formula & system & method & remark & segregation energy at the most stable site, relative to a substitutional site in bulk Mo (negative = favorable segregation) [eV] \\
\hline
Nb-doped Σ3 (112)[1-10] symmetric tilt grain boundary in bcc Mo & one segregated atom for every 0.73 nm² of boundary & DFT-PBEsol & the same calculation in r2SCAN missed its lab check & 0.05 \\